When LuCuSn [P63mc] is calculated with PBEsol (remark: without LO-TO splitting), the highest optical phonon frequency at Γ is 196 cm⁻¹.
When AsMg4P2Rb [#123] (+3.6% [100] uniaxial strain, lateral dimensions fixed) is calculated with PBEsol+D3(BJ) (remark: without LO-TO splitting), the highest optical phonon frequency at Γ is 366 cm⁻¹.
When S2SeTe2Zn5 [#160] (ε_[1-100] = +1.5%, uniaxial) is calculated with Stillinger-Weber (force field) (remark: without LO-TO splitting), the highest optical phonon frequency at Γ is 439 cm⁻¹.
We ran MACE-MPA-0 (machine-learned potential) on AlBa2ClO3 [#129] (remark: without LO-TO splitting) and found that its highest optical phonon frequency at Γ is 688 cm⁻¹.
We ran HSE06 on Al2Ga2N3P [#156] (biaxially strained by -0.8% in the (0001) plane) (remark: without LO-TO splitting) and found that its highest optical phonon frequency at Γ is 760 cm⁻¹.
When Ba2O6TlV [#87] is calculated with PBEsol (remark: without LO-TO splitting), the highest optical phonon frequency at Γ is 734 cm⁻¹.
When F2HfO6P2 [#164] is calculated with rVV10 (remark: without LO-TO splitting), the highest optical phonon frequency at Γ is 1108 cm⁻¹.
We ran PBEsol on ordered GaP0.6Sb0.4 [#160] (ε_[11-20] = +0.8%, uniaxial) (remark: without LO-TO splitting) and found that its highest optical phonon frequency at Γ is 354 cm⁻¹.